MgRh2CuB (space group P4/mmm) by r²SCAN -> ΔE_f -0.4 eV per atom
LaPdCuZn (space group R3m) by r²SCAN -> volume 20 Å³ per atom
As1 Cl1 Se1 (space group No. 156), P = 1 GPa by DSH -> calculated direct gap E_g,dir 1.800 eV
Li2 Nb1 O6 Ta1 (space group No. 38), -0.5% equibiaxial strain in (001) by GGA-PBEsol -> calculated direct gap E_g,dir 3.464 eV
KLiS (space group P63/mmc) by MACE-MPA-0 (machine-learned potential) -> volume 23 Å³ per atom
As3 P1 Se2 Te2 Zr4 (space group No. 1) by r²SCAN -> ΔE_f -1.1 eV per atom
Al5 Cu1 W2 (space group No. 123) by DFT-LDA -> density of states within about 0.2 eV of the Fermi energy 0.117 states/eV per atom
B1 Mg3 N3 (space group No. 123), +0.8% equibiaxial strain in (001) by MS0 -> calculated direct gap E_g,dir 0.829 eV
Au1 Ba1 Ge1 Sn2 (space group No. 107) by SevenNet-l3i5 (machine-learned potential) -> volume 27 Å³ per atom
As3 In6 P2 Sb1 (space group No. 115) by DFT-LDA -> ΔE_f -0.2 eV per atom
Nb, -1.5% [001] uniaxial strain by r²SCAN -> D_calc 8.603 g/cm3, avg. NN distance r_NN 2.856 Å, shortest bond length from Nb to its first coordination sphere 2.856 Å, maximum first-shell Nb–neighbour separation r_max 2.856 Å, average strain perpendicular to the loading direction 0.563 %; vs lab value: unstrained Nb (bc cubic, Im-3m): density = 8.57 g/cm³ (293 K)
Al1 Ca2 In3 O8 (space group No. 6) by rMS-RPBEl -> ΔE_f -2.0 eV per atom